Simulation summary

Si(111) covered by 1 ML H (one per top Si atom), etch step (*Si)3SiH + H2O(g) → (*Si)3Si(OH) + H2(g) (H2O replacing H), in-plane supercell area: 1.15 nm2 / RPBE//r²SCAN+rVV10 (remark: not checked against measurements) / E_ads before reaction (negative = bound): 0.05 eV / reaction energy from the separated reactants to the separated products: -0.38 eV / reaction energy before product desorption, relative to the separated reactants: -0.38 eV / E_des(product): 0.01 eV
otherwise hydrogen-terminated Si(110) surface, reaction C2H2(g) → C2H2* (addition to dangling bonds; one C atom bonds to each site) at two top atoms that surface each other across a trough (bare Ge and bare Ge), 1.25 nm² simulation cell / RPBE//r²SCAN+rVV10 (remark: not checked against measurements) / E_ads before reaction (negative = bound): 0.09 eV / product energy referenced to the separated reactants: -1.46 eV
pristine rutile TiO₂(110), etch step SF4(g) → F (on 1 Ti) + SF3 (on 1 O) (SF4 breaking its S-F bond), in-plane supercell area: 1.15 nm2 / ωB97M-V//r²SCAN+rVV10 (remark: not checked against measurements; sensitive to the slab's thickness) / E_ads before reaction (negative = bound): -0.89 eV / energy of reaction, separated reactants to product: -1.59 eV
4H-SiC(0001), with one H on each top Si atom, reaction Si-H* + SiMe3(NMe2) → Si-SiMe3* + HNMe2 (ligand exchange on a hydrogen-ended surface), 0.98 nm² cell / RPBE//r²SCAN+rVV10 (remark: not checked against measurements; on the hexagonally stacked one of this polytype's two terraces) / E_ads before reaction (negative = bound): 0.24 eV / reaction energy from separated reactants to separated products: 1.22 eV / reaction energy ΔE, separated reactants → adsorbed products (before desorption): 1.46 eV / energy required to desorb the gaseous product: -0.24 eV